Computed values

Crystal, Space group, System, Theory, Atomic volume [Å^3/atom]
AlB7N8, P-6m2, at 3 GPa, PBE+D3(BJ), 9.2
TaNbCN, "P3m1, trigonal", -, r²SCAN, 13.5
Cu3Pd5, I4/mmm, -, MACE-MPA-0 (machine-learned potential), 14.3
SnSiGe2, "I-42d, tetragonal", (001) in-plane biaxial strain of -1%, GGA-PBE, 25.4